Simulation summary

At the WC level, NTi shows a DOS near E$_{F}$ (about ±0.2 eV) of 0.422 states/eV per atom and a mean magnitude of the group velocity on the Fermi surface of 7.075 10⁵ m/s.